First-principles data

## iron(II) iodide (FeI2) (C2/m, #12)
r2SCAN+U+rVV10 results
mean on-site force constant Φii of Fe: 63 N/m
mean on-site force constant Φii of I: 62 N/m

## CuAu-ordered CuAlSe2 (P-4m2)
r2SCAN+rVV10 results
mean on-site force constant Φii of Cu: 60 N/m
mean on-site force constant Φii of Al: 144 N/m
mean on-site force constant Φii of Se: 127 N/m

## Zn4B6O12Se (I-43m, #217)
r2SCAN meta-GGA results
mean on-site force constant Φii of Zn: 187 N/m
mean on-site force constant Φii of B: 478 N/m
mean on-site force constant Φii of O: 397 N/m
mean on-site force constant Φii of Se: 186 N/m

## neodymium hafnium sulfide (Nd2HfS5) (Pnma, #62)
r2SCAN meta-GGA results
mean on-site force constant Φii of Nd: 127 N/m
mean on-site force constant Φii of Hf: 183 N/m
mean on-site force constant Φii of S: 121 N/m

## FeNi2AsO6 (R3, #146)
r2SCAN+U results
mean on-site force constant Φii of Ni: 227 N/m
mean on-site force constant Φii of Fe: 227 N/m
mean on-site force constant Φii of As: 494 N/m
mean on-site force constant Φii of O: 235 N/m

## CdAg2GeS4 (Pmn2_1, #31)
r2SCAN meta-GGA results
mean on-site force constant Φii of Ag: 46 N/m
mean on-site force constant Φii of Cd: 85 N/m
mean on-site force constant Φii of Ge: 244 N/m
mean on-site force constant Φii of S: 136 N/m

## potassium tetrafluoronickelate(II) (K2NiF4) (I4/mmm, #139)
r2SCAN+U results
mean on-site force constant Φii of K: 46 N/m
mean on-site force constant Φii of Ni: 248 N/m
mean on-site force constant Φii of F: 89 N/m

## strontium gadolinium oxide (SrGd2O4) (Fd-3m, #227)
r2SCAN meta-GGA results
mean on-site force constant Φii of Sr: 127 N/m
mean on-site force constant Φii of Gd: 225 N/m
mean on-site force constant Φii of O: 134 N/m

## Hg3Te2Br2 (I213)
r2SCAN+rVV10 results
mean on-site force constant Φii of Hg: 82 N/m
mean on-site force constant Φii of Te: 119 N/m
mean on-site force constant Φii of Br: 29 N/m

## lanthanum rhodium oxide (LaRh2O6) (P-31m, #162)
r2SCAN meta-GGA results
mean on-site force constant Φii of La: 97 N/m
mean on-site force constant Φii of Rh: 533 N/m
mean on-site force constant Φii of O: 184 N/m

## EuCuP (P63/mmc)
r2SCAN meta-GGA results
mean on-site force constant Φii of Eu: 86 N/m
mean on-site force constant Φii of Cu: 95 N/m
mean on-site force constant Φii of P: 125 N/m

## magnesium hafnium nitride (MgHfN2) (I4_1/amd, #141)
r2SCAN meta-GGA results
mean on-site force constant Φii of Mg: 142 N/m
mean on-site force constant Φii of Hf: 310 N/m
mean on-site force constant Φii of N: 222 N/m

## XeF4 (P21/c)
r2SCAN+rVV10 results
mean on-site force constant Φii of Xe: 482 N/m
mean on-site force constant Φii of F: 113 N/m

## orthorhombic CaGe2O5
r2SCAN meta-GGA results
mean on-site force constant Φii of Ca: 156 N/m
mean on-site force constant Φii of Ge: 450 N/m
mean on-site force constant Φii of O: 258 N/m

## dysprosium molybdenum boride (DyMoB4) (Pbam, #55)
r2SCAN meta-GGA results
mean on-site force constant Φii of Dy: 204 N/m
mean on-site force constant Φii of Mo: 396 N/m
mean on-site force constant Φii of B: 250 N/m

## CrYGeO5 (Pbam, #55)
r2SCAN+U results
mean on-site force constant Φii of Y: 197 N/m
mean on-site force constant Φii of Cr: 421 N/m
mean on-site force constant Φii of Ge: 484 N/m
mean on-site force constant Φii of O: 249 N/m